First-principles data

[r2SCAN meta-GGA] asymmetric 61.9° grain boundary (1 -5 5)/(-7 -1 1) (Σ17) in fcc Cu: radius of the largest sphere containing no nuclei = 2.08 Å
[r2SCAN meta-GGA] Σ51 (551)[1-10] symmetric tilt grain boundary in rock-salt TiN: largest cavity radius, center to nearest nucleus = 1.97 Å